rev-vdW-DF2 run on SiH(CH3)3 adsorbed on Mo(110) precovered with 2.3 (Cp) per nm², 1.75 nm² cell (remark: this method missed its lab check on clean surfaces; an adsorbed state may be short-lived) finished: adsorption energy E_ads (negative = bound) = -0.69 eV
optB88-vdW//rev-vdW-DF2 run on CH3 on the Al/Cu-terminated (101) facet of the θ phase of CuAl2 (remark: the same calculation in rev-vdW-DF2 missed its lab check) finished: adsorption energy E_ads (negative = bound) = -2.18 eV, formation energy (reference species: CH4(g), H2(g)) = 0.23 eV